r2SCAN+rVV10 gives zb-ZnO:Li,In with Li on 16.7% and In on 16.7% of cation sites (stress-free, one quasi-random Zn32Li8In8O48 cell) an effective coordination number of Zn of 3.9, a mean bond length around Zn of 1.965 angstrom, an effective coordination number of In of 4.0, a mean bond length around In of 2.059 angstrom, an effective coordination number of Li of 3.9 and a mean bond length around Li of 1.961 angstrom.